[PBEsol] cobalt nickel indium antimonide (Co2Ni2InSb) (P-6m2) (remark: not the ground state): volume per atom = 13.4 Å^3/atom